TiAs (P6<sub>3</sub>/mmc), face: (0 0 1), rich: As by r²SCAN => (001) surface energy for the lowest-energy termination under the most As-rich conditions 0.75 J m⁻², work function Φ of the lowest-energy (001) surface termination under the most As-rich conditions 5.46 eV